formation of Zn(C2H5)* and C2H5* from Zn(C2H5)2* on the (111) facet of Rh already carrying 5.0 C2H5* per nm², simulation cell of 1.01 nm² in the surface plane | optB88-vdW//rev-vdW-DF2 (remark: the same calculation in rev-vdW-DF2 missed its lab check on clean surfaces' barriers; the saddle has no imaginary mode on a rigid slab; getting through the layer probably has a higher barrier; the saddle is mainly another motion than the bond's breaking) | E_a,app (from the gas-phase reactant) -0.41 eV
reaction Mo((CH3)3CN)2Cl2* → Mo(CH3C(CH2)(CH3)N)((CH3)3CN)Cl2* + H* on Mo(110) precovered with 9.1 CO per nm², simulation cell of 1.75 nm² in the surface plane | rev-vdW-DF2 (remark: this method missed its lab check on clean surfaces' barriers; the surface itself rearranges; the layer rearranges into a higher form than its reference, and a lower one may exist; any barrier to entering the layer is left out) | E_a,app (from the gas-phase reactant) -1.63 eV
surface reaction CH3OH* → CH2OH* + H* over Ru(10-15) at a Me-amd coverage of 2.4 per nm², 1.69 nm² cell, Me-amd: N,N'-dimethylacetamidinate | optB88-vdW//rev-vdW-DF2 (remark: the same calculation in rev-vdW-DF2 missed its lab check on clean surfaces' barriers; any barrier to entering the layer is left out) | E_a,app (from the gas-phase reactant) -0.03 eV
(CH3)2NNH2* decomposition to CH3N(CH2)NH2* + H* over Ir(111) in the presence of coadsorbed ethylcyclopentadienyl (EtCp) at 1.9 nm⁻², simulation cell of 1.61 nm² in the surface plane | optB88-vdW//rev-vdW-DF2 (remark: the same calculation in rev-vdW-DF2 missed its lab check on clean surfaces' barriers; any barrier to entering the layer is left out) | E_a,app (from the gas-phase reactant) -0.50 eV